crystal & symmetry & system & functional & remark & result \\
\hline
β-Si$_3$N$_4$(0001) with surface densities of 6.0 nm⁻² OH and 6.0 nm⁻² NH, following replacement of 4.0 nm⁻² OH with Cl & - & reaction OH(surface) + HCl(g) → Cl(surface) + H2O(g), surface unit cell of 1.50 nm² & rev-vdW-DF2//r²SCAN+rVV10 & not checked against measurements; the starting surface has a lower form & coverage-averaged reaction energy, 0 → this coverage 0.23 eV; interval-averaged reaction energy (coverage from 2.0/nm² to the current coverage) 0.23 eV \\
(Sc, Sb) co-doped anatase TiO$_2$ (2 Sc_Ti + 2 Sb_Ti in 8 f.u.) & - & lowest-energy configuration in the search, zero-stress geometry, symmetry P2221, a ≤ b along the parent anatase axes, single-domain crystal at constant strain, 0 K & LDA & the same calculation in r2SCAN+rVV10 missed its lab check & average static permittivity ⟨ε$_s$⟩ 18.3; static relative permittivity along the a axis 19.0; static dielectric constant along b 19.0; static dielectric constant along c 17.0 \\
surface Si vacancy on Si-terminated TiSi(110) (FeB structure) & - & surface atoms displaced to the lowest-energy structure found in the as-cut cell & RPBE & the same calculation in r2SCAN missed its lab check on pure metals' adatoms; uses lower magnetic states in which it wasn't relaxed; this form of the face wouldn't be stable in equilibrium & diffusion barrier E$_m$ along [001] 1.14 eV; migration barrier across [001] 2.08 eV \\
Cl_O in amorphous In-Ga-Zn-O (In:Ga:Zn = 3:1:1) & - & O site with initial bond lengths O–Zn 1.96, 2.06, 2.14 Å and O–In 2.08 Å, Fermi level at the CBM, chemical potentials from ½Cl$_2$ and ½O$_2$ & HSE06 & a learned potential made the glass; not checked against measurements; one site in one model; the ion has left its site, so it's more like an interstitial near a neutral vacancy & E^f (q = -1) 2.74 eV \\
H migration in bulk fcc Rh & - & - & RPBE & the same calculation in r2SCAN missed its lab check & migration barrier of the interstitial H 0.37 eV \\
Al & #225 & compressive loading in the [110] direction, uniaxial stress state & r2SCAN & - & ρv² of the softest acoustic phonon as q → 0 (compressive strain ε = 10%) 23.1 GPa; ρv² of the softest acoustic phonon as q → 0 (compressive strain ε = 12%) 11.3 GPa \\
gas-phase ion-pair dissociation e⁻ + TiCl$_3$(OH) → TiCl$_2$(OH)⁺ + Cl⁻ + e⁻ & - & - & B2GP-PLYP-D3(BJ)//ωB97X-D3(BJ) & not checked against measurements & minimum energy thermochemically required for the reaction at 0 K 8.87 eV \\
organosilicate glass (SiCOH) with one methyl group to each Si (modelled as Si22C22O33H66) & - & reaction Si-O + HF → Si-F + H-O of one molecule with one Si-O bond, lowest found in a search over such bonds & rev-vdW-DF2 on r²SCAN+rVV10 geometries & the same calculation in r2SCAN+rVV10 missed its lab check on reaction energies; the glass is a bond-switching model & net reaction energy E$_{rxn}$ (reference: molecule in vacuum and empty glass matrix, negative values favorable) -0.78 eV \\
gaseous SiCl(NH3) & - & name: amminechlorosilicon & binary-encounter-Bethe (BEB) theory on Hartree-Fock orbitals with an ωB97M-V threshold & not checked against measurements & Maxwellian electron-impact ionization rate coefficient at T$_e$ = 2 eV 1.6e-15 m³/s; Maxwellian electron-impact ionization rate coefficient at T$_e$ = 3 eV 7.1e-15 m³/s; Maxwellian electron-impact ionization rate coefficient at T$_e$ = 5 eV 2.8e-14 m³/s; Maxwellian electron-impact ionization rate coefficient at T$_e$ = 10 eV 1e-13 m³/s \\
corundum (Al$_2$O$_3$) & - & ruthenium at an interstitial site (Ru$_{i}$), total spin moment of 2 μB in the 0 charge state and 1 μB in the -1 charge state & HISS & the spin is unsure; one charge is never the lowest (negative U) & offset ΔQ of the potential energy curve minima for charge states 0 and -1 11.33 amu^½ Å; maximum ionic displacement between the 0 and -1 charge states 0.97 angstrom \\
Cl:Si(001)-2×1 & - & band of the Si-Cl stretch of Cl bonded to Si (mixed with the Si-Si stretch of Si bonded to three Cl and Si; one mode per cell) at the reacting site after the step SiCl2(g) + Cl* → SiCl3* (at a surface Si atom), 2.4 nm² supercell & PBEsol & the product may have lower forms & avg. bond length (stretching bonds) 2.051 angstrom \\
gaseous PdOBr & - & name: bromooxopalladium & ωB97M-V//ωB97X-D3(BJ) & a ground state's spin is unsure; spin-contaminated & change in cation energy upon geometry optimization from the neutral structure -0.06 eV \\